First-principles data

rhombohedral ordered Cs<sub>0.5</sub>Li<sub>0.5</sub>Pt<sub>2</sub>Al<sub>4</sub> (space group R-3m) / r²SCAN / ρ<sub>calc</sub> 7.00 g/cm^3 / cohesive energy per atom 4.67 eV per atom / density of states at the Fermi level 0.364 per eV per atom